DFT results

r2SCAN gives Ta<sub>2</sub>CrB<sub>2</sub> (P4/mbm, tetragonal) an incompressibility of 296 GPa.
r2SCAN+rVV10 gives C12H14BiBr5N2 (P21/c) a CBM effective mass of 3.40 m₀.
r2SCAN predicts that Fr<sub>2</sub>HgF<sub>4</sub> (I4/mmm, tetragonal) has a stiffness coefficient c<sub>11</sub> of 52.2 GPa, a stiffness coefficient c<sub>12</sub> of 16.2 GPa, a stiffness coefficient c<sub>13</sub> of 24.0 GPa, a stiffness coefficient c<sub>33</sub> of 57.4 GPa, a stiffness coefficient c<sub>44</sub> of 6.7 GPa and a stiffness coefficient c<sub>66</sub> of 11.0 GPa.
r2SCAN gives DyNi2B2 (C2/c, #15) a hyperbolic bandwidth of 0.00 eV and an interband ε<sub>2</sub> averaged over 800–2500 nm of 33.
r2SCAN gives Ca3Zn4Ga2 (C2/m) a Fermi-level DOS projected onto Ca 3d orbitals (per eV per Ca atom) of 0.42, a Fermi-level DOS projected onto Zn 3d orbitals (per eV per Zn atom) of 0.008, a Fermi-level DOS projected onto Ga 4s orbitals (per eV per Ga atom) of 0.016 and a Fermi-level DOS projected onto Ga 4p orbitals (per eV per Ga atom) of 0.60.
r2SCAN+rVV10 predicts that Ba<sub>6</sub>S<sub>2</sub>I<sub>3</sub>Br (C2/m, monoclinic) has a d<sub>NN</sub>(Ba–S) of 3.11 Å, a d<sub>NN</sub>(Ba–Br) of 3.25 Å and a d<sub>NN</sub>(Ba–I) of 3.46 Å.
r2SCAN predicts that Co2ZnSn (Fm-3m) has a largest local spin moment inside an integration sphere of 0.90 Bohr magnetons.
r2SCAN predicts that YPd<sub>5</sub>P<sub>2</sub> (Immm, orthorhombic) has a perceptual lightness L* of 74, a color coordinate a* of 3, a b* of 8 and a metric chroma C*<sub>ab</sub> of 8.